the gas-phase dissociative electron attachment e⁻ + (CF3)2CHOH → (CF3)2COH + H⁻, parent molecule: hexafluoroisopropanol / PBE0-D3(BJ)//ωB97X-D3(BJ) (remark: not checked against measurements) / E<sub>th</sub> (thermochemical, 0 K): 3.28 eV
the gas-phase dissociative ionization e⁻ + WBr4 → WBr3 + Br⁺ + 2 e⁻ / PBE0-D3(BJ)//ωB97X-D3(BJ) (remark: not checked against measurements) / E<sub>th</sub> (thermochemical, 0 K): 15.06 eV
appearance of I⁺ from gaseous SiF<sub>2</sub>BrI under electron impact (co-products: SiF<sub>2</sub>Br + 2 e⁻) / r²SCAN-D4//ωB97X-D3(BJ) (remark: not checked against measurements) / E<sub>th</sub> (thermochemical, 0 K): 13.53 eV
gas-phase OH⁺ formation via e⁻ + TiCl<sub>3</sub>(OH) → TiCl<sub>3</sub> + OH⁺ + 2e⁻ / B2GP-PLYP-D3(BJ)//ωB97X-D3(BJ) (remark: not checked against measurements) / E<sub>th</sub> (thermochemical, 0 K): 17.44 eV
gas-phase ion-pair formation e⁻ + Ir(hfac)(cod) → Ir(hfac)⁻ + cod⁺ + e⁻, cod: 1,5-cyclooctadiene, hfac: hexafluoroacetylacetonato / ωB97M-V//ωB97X-D3(BJ) (remark: not checked against measurements; the double hybrid and the other functionals disagree; spin-contaminated) / E<sub>th</sub> (thermochemical, 0 K): 11.88 eV
dipolar dissociation (DD) channel e⁻ + MoHCl<sub>2</sub> → H⁻ + [MoCl<sub>2</sub>]⁺ + e⁻ (gas phase) / B2GP-PLYP-D3(BJ)//ωB97X-D3(BJ) (remark: not checked against measurements) / E<sub>th</sub> (thermochemical, 0 K): 10.46 eV
gas-phase dissociative ionization e⁻ + BCl2(OEt) → BCl2 + OEt⁺ (rearranged) + 2 e⁻ / CCSD(T)//ωB97X-D3(BJ) (remark: not checked against measurements) / E<sub>th</sub> (thermochemical, 0 K): 12.18 eV
the gas-phase dissociative electron attachment e⁻ + La(iPr-fmd)2 → La(iPr-fmd) + iPr-fmd⁻, iPr-fmd: N,N'-diisopropylformamidinato / B2GP-PLYP-D3(BJ)//ωB97X-D3(BJ) (remark: not checked against measurements; a ground state's spin is unsure) / E<sub>th</sub> (thermochemical, 0 K): 2.86 eV
gas-phase dissociative electron attachment e⁻ + BMe(NEtMe) → BMe + NEtMe⁻ / PBE0-D3(BJ)//ωB97X-D3(BJ) (remark: not checked against measurements) / E<sub>th</sub> (thermochemical, 0 K): 3.81 eV
OH⁻ formation from GaF(OH)<sub>2</sub> by gas-phase DEA with loss of neutral GaF(OH) / ωB97M-V//ωB97X-D3(BJ) (remark: not checked against measurements) / E<sub>th</sub> (thermochemical, 0 K): 2.53 eV
gas-phase dissociative ionization e⁻ + GeMe(CF3) → GeMe + CF3⁺ + 2 e⁻ / CCSD(T)//ωB97X-D3(BJ) (remark: not checked against measurements) / E<sub>th</sub> (thermochemical, 0 K): 11.87 eV
gas-phase NH<sub>3</sub>⁺ formation via e⁻ + Ir(CO)(NH<sub>3</sub>) → Ir(CO) + NH<sub>3</sub>⁺ + 2e⁻ / r²SCAN-D4//ωB97X-D3(BJ) (remark: not checked against measurements) / E<sub>th</sub> (thermochemical, 0 K): 11.73 eV